DFT results

Si–N bond cleavage in the silicon oxynitride cluster model Si(OSiH3)2(OH)-NHSiH3 by HF in aqueous solution, 1 M etchant, 3 more waters treated explicitly, associative channel; PBE0-D3(BJ)/SMD//B3LYP-D4 (remark: this method missed its lab check); relative Gibbs energy of the pre-reactive complex (25 °C, separated reactants as zero) 15.8 kJ/mol
uncovered (0001) face of ruthenium, band of the Si-C stretch of CH3 bonded to Si (the lower in wavenumber of 2 such; one mode per cell) at the reacting site after the step SiMe3* → SiMe2* + Me* (earlier: SiMe3(NMe2) dissociates at its bond to NMe2), lateral cell size 1.0 nm²; GGA-PBEsol (remark: such values missed their lab check in r2SCAN+rVV10; the product may have lower forms); harmonic vibrational frequency 575 cm⁻¹
elemental silicon, gold–sodium complex (Au_Si–Na_i), charge +1, spin 1/2, about Cs symmetry, nucleus: Si with 4 Si at 2.35 to 2.47 Å and 1 Na at 2.77 Å, 4.46 Å from the atom with the most spin, mean of 2 alike; HSE (remark: the ground state is unsure; the isotropic part lacks core polarization); Fermi-contact hyperfine coupling a for silicon-29 -9.37 MHz; b(²⁹Si) (A∥ = a + 2b) -2.36 MHz
InGaZnO4 in the amorphous state, In atom (neighbours O at 2.12, 2.12, 2.13, 2.14 and 2.22 Å; nearest metal Zn at 3.12 Å; 5.06 Å from the defect) at an O vacancy with one H 4.1 Å away (charge 0; as H on metal; the missing O was bonded to 2 In, 1 Ga and 1 Zn; the metals nearest to the vacant site are In at 1.9 Å, In at 2.1 Å, Zn at 2.2 Å, Ga at 3.3 Å and Ga at 3.4 Å); r²SCAN (remark: not checked against measurements; a learned potential made the glass; it may ionize in a larger cell; this method's Ga and In couplings were 30 to 70% too small in two measured radicals; the isotropic part lacks core polarization; this form is never the stable one in HSE06); ¹¹⁵In isotropic hyperfine coupling constant 118 MHz; weakest principal hyperfine coupling to the indium-115 nucleus 117 MHz; intermediate-magnitude principal value of the ¹¹⁵In hyperfine tensor 117 MHz; largest-magnitude eigenvalue of the In-115 hyperfine matrix 118 MHz
gallium(III) nitride, indium–manganese complex (In_Ga–Mn_Ga), charge +1, spin 3/2, about C1 symmetry, nucleus: Ga with 4 N at 1.93 to 2.01 Å, 3.18 Å from the atom with the most spin; PBEsol on HSE06 geometries (remark: the isotropic part lacks core polarization); Fermi contact term for ⁶⁹Ga 17.4 MHz; ⁶⁹Ga anisotropic hyperfine parameter b (A∥ = a + 2b) 1.29 MHz
a-InZnO (In:Zn = 5:1), In atom (bonded to 5 O; 2.82 Å from the defect) at interstitial H (charge +1; as a hydroxyl; nearest metals In at 2.6 Å, In at 2.6 Å, In at 2.6 Å, In at 2.8 Å and In at 3.4 Å); LAK on r2SCAN geometries (remark: such values missed their lab check, which had only other elements; a learned potential made the glass); nuclear quadrupole interaction constant C_Q(¹¹⁵In) 226 MHz
one N atom on free-standing monolayer h-BN with a four-atom hole (one N and its three neighbours) whose 6 rim atoms each carry one H, at a site where it displaces an atom of the sheet; r2SCAN+rVV10 (remark: bonds of the sheet break open); d⊥ from the sheet midplane 1.26 Å; in-plane distance from the defect centre 1.58 Å; closest N···H contact distance between guest and sheet 1.02 Å; shortest distance from the guest N to the sheet's N 1.36 Å
O vacancy with added N near the amorphous SiO2/amorphous InGaZnO4 interface, 5.6 Å deep in a-SiO2, measured from interface 1; HISS (remark: one site in one model; the same calculation in HSE06 missed its lab check); thermodynamic charge-state transition energy (+2/0) measured from the valence band top of amorphous InGaZnO4 1.77 eV; thermodynamic charge-state transition energy (0/-1) measured from the valence band top of amorphous InGaZnO4 3.52 eV
a-Al2O3/a-InGaZn4O7 stack, O atom (bonded to 1 H at 0.96 Å, 1 Zn at 2.00 Å and 1 In at 2.29 Å; bonded to the added H; 6.0 Å into the amorphous InGaZn4O7 from the interface) at Sn on Zn's site with added H (charge +3; 6.2 Å into the amorphous InGaZn4O7 from the interface) in a stack; PBEsol ΔSCF on HSE06 geometries (remark: atoms' shifts narrowly missed their lab check; one small model of the interface; includes a wider rearrangement of the stack); ΔEB(O 1s) referenced to the average line position inside the a-InGaZn4O7 layer without the defect 2.33 eV; initial-state component of the O 1s binding-energy shift, referenced to the average peak position inside the pristine a-InGaZn4O7 1.59 eV; core-hole relaxation contribution to the O 1s chemical shift vs. the defect-free a-InGaZn4O7 interior average 0.74 eV
reaction Ir(MeCp)(chd)* + O* → Ir(cyclo[CH2CHCHCHCHCH])(MeCp)* + OH* on Ir(100), chd: 1,3-cyclohexadiene; harmonic transition-state theory on rev-vdW-DF2 (remark: this method missed its lab check on barriers; an adsorbate's ring lies on the surface, and has nearly left its metal; DFT didn't follow the whole path); log10 of the forward rate constant in s⁻¹ at 200 °C, per site at unit coverages 7.4; log10 of the forward rate constant in s⁻¹ at 300 °C, per site at unit coverages 8.3; log10 of the forward rate constant in s⁻¹ at 400 °C, per site at unit coverages 8.9
a Ga dangling bond (backed by three N) with added F near the interface of SiO2 on GaN(1-100), 0.6 Å into the GaN from interface 1; r²SCAN (remark: one site in one model; the site was built around H, so may be tight; a lower structure may be missing; not checked against measurements); binding energy of F relative to a free F atom (positive if bound), charge state 0 before and after binding 5.23 eV; energy released on binding a free F atom when EF lies at the top of the GaN valence band 3.06 eV; F binding energy relative to the gas-phase atom (positive when bound, EF midway between the VBM and CBM of GaN) 4.24 eV; fluorine binding energy referenced to the isolated atom in the n-type limit (Fermi energy at the CBM of GaN, positive if favorable) 5.23 eV
CH3CH(CH3)NCHCH3 on (010)-oriented NiSi with a mixed Ni/Si terminating layer (crystal axes chosen so that b < a < c); detailed balance with unit sticking on rev-vdW-DF2 (remark: this method missed its lab check on binding energies); common logarithm of the desorption rate coefficient k_des in s⁻¹ at 200 °C -3.6; common logarithm of the desorption rate coefficient k_des in s⁻¹ at 300 °C 0.3; common logarithm of the desorption rate coefficient k_des in s⁻¹ at 400 °C 3.1
hexagonal lanthanum(III) oxide in #164, nitrogen–zirconium complex (N_O–Zr_La), charge +1, spin 1/2, on the O site with 6 La at a mean 2.73 Å, about C1 symmetry, nucleus: O with 4 La at 2.36 to 2.50 Å, 4.87 Å from the atom with the most spin; DD-PBE0 on HSE06 geometries (remark: this charge is never the stable one); ¹⁷O Fermi contact term -4.75 MHz; ¹⁷O dipolar hyperfine coupling T (A∥ = a_iso + 2T) -2.13 MHz; oxygen-17 quadrupole coupling constant (QCC) -0.73 MHz; Voronoi atomic spin population ρ 0.012 electrons
amorphous In-Ga-Zn oxide (In:Ga:Zn = 4:2:3), O atom (neighbours Ga at 1.92 Å (which has 4 O), In at 2.03 Å (4 O), In at 2.11 Å (5 O), Zn at 2.38 Å (5 O)), defect-free, quenched sample 6, 1 eV broadening, energy scale calibrated to ZnO's measured peak; LAK with a full core hole on r2SCAN geometries (remark: such values missed their lab check; a learned potential made the glass); X-ray absorption onset E_onset at the O K edge (0.25 Mb criterion) 531.75 eV; normalized first moment of the O K-edge XAS spectrum over 528–548 eV 538.42 eV; O K-edge NEXAFS peak position (1st of 3) 533.5 eV; energy position of oxygen K-edge XANES peak 2 of 3 536.5 eV; O K-edge absorption peak energy (3rd of 3 peaks) 545.0 eV
a-InGaO (In:Ga = 1:2), Ga atom (bonded to 5 O; 3.56 Å from the defect) at interstitial H (charge +1; as a hydroxyl; nearest metals Ga at 2.5 Å, In at 2.6 Å, Ga at 2.7 Å, Ga at 2.8 Å and In at 3.2 Å); r²SCAN (remark: such values missed their lab check; a learned potential made the glass); C_Q(⁷¹Ga) 14.6 MHz; electric-field-gradient (EFG) asymmetry η 0.43
one P atom on an otherwise adsorbate-free monoclinic HfO2(-111) slab; r2SCAN+rVV10 (remark: this method missed its lab check on barriers); activation energy for adatom hopping along the easiest direction 1.343 eV; hopping diffusion barrier along the second easiest direction 1.475 eV
Ce-doped antipolar orthorhombic Pbca HfO2 with 6.25% of the cation sites occupied by Ce, +3% biaxial strain relative to the polar phase's (001) plane, lowest-energy orientation for this phase, one Hf30Ce2O64 SQS cell; GGA-PBEsol (remark: not checked against measurements); minimum pseudocubic lattice parameter 4.900 Å; intermediate axis length of the pseudocubic unit cell 5.197 Å; long-axis lattice parameter of the pseudocubic cell 5.405 Å
3C-carborundum, copper-for-carbon substitution, 1 × 10²⁰ cm⁻³ defects in the +2 charge state, 1 unpaired electron each, excluding scattering by free carriers; HSE06 (partly with r2SCAN force constants) + T-matrix and Boltzmann transport (remark: the same calculation in r2SCAN missed its lab check on dopants that give free carriers; the defect's scattering is probably a little low; leaves out scattering by the defect's spin or reorientation; may not be converged in the phonon mesh; rough, as its electronic state depends on the k-points); κL (300 K, boundary MFP 20 nm) 27.5 W m⁻¹ K⁻¹; κL (300 K, boundary MFP 100 nm) 53.5 W m⁻¹ K⁻¹; κL (300 K, boundary MFP 1000 nm) 76.9 W m⁻¹ K⁻¹
trigonal Te in P3121, interstitial H; HSE (remark: an unsure finite-size correction; spin-orbit coupling matters here, and is left out; a charge may not be stable; this method missed its lab check); transition level ε(+/0) measured down from the CBM 0.04 eV; transition level ε(0/-) measured down from the CBM 0.01 eV
one O atom on free-standing graphene with a six-atom hole (one ring); r2SCAN+rVV10 (remark: barely checked against measurements; a lower site may be missing); binding energy at the most stable site (relative to the free atom, positive if bound) 7.00 eV; adsorption energy referenced to ½ O2, at the deepest site -4.20 eV; lowest-energy-site energy relative to adsorption on the pristine layer -5.21 eV
elementary step Rh(acac)3* → Rh(acac)2* + acac* on Rh(111) with 3.2 C2H5 nm⁻² preadsorbed, 1.57 nm² cell, acac: acetylacetonate; harmonic transition-state theory on r2SCAN+rVV10//rev-vdW-DF2 (remark: the same calculation in rev-vdW-DF2 missed its lab check on clean surfaces' barriers; the energy of spin polarization is rev-vdW-DF2's; any barrier to entering the layer is left out; DFT didn't follow the whole path; the slab's lower magnetic state isn't used; may be too fast, as any rise to the separated fragments isn't counted); log₁₀ of the reaction probability per gas-surface collision at 300 °C, without blocking by the layer -2.4
H interstitial in amorphous In-Al-Zn-O (In:Al:Zn = 3:1:2), EF at the CBM, referenced to ½H2; r²SCAN (remark: a learned potential made the glass; the activation energy is too high, to judge by measurements on In-Ga-Zn oxides); standard deviation over samples of the lowest formation energy plus long-range migration barrier, charge +1 0.03 eV
ordered Ga0.25Al0.75P in #215, rhenium-for-aluminum substitution, chemically ordered alloy; r²SCAN (remark: the spin is unsure); local magnetic moment on the Re atom in charge state -1, within its PAW sphere 0.41 Bohr magnetons
substitutional Zr at the Ti site 1.3 Å below the Al-terminated Al3Ti(110) surface; BEEF-vdW on rescaled rev-vdW-DF2 geometries (remark: the same calculation in rev-vdW-DF2 missed its lab check on pure metals); substitution energy E_sub (Zr on the Ti site, elemental solid reference states) -0.11 eV; seg. energy (ref. like site at depth 4.0 Å, negative favors this site) -0.03 eV